Computed values

Within r2SCAN meta-GGA, Al1 As2 Ga1 In1 N1 (P1) (remark: doubtful: it includes the strain energy of another functional's geometry) is found to have an InAl₂NAs₂–InGa₂NAs₂ mixing energy (Cm endmembers as reference) of 13.41 meV/atom.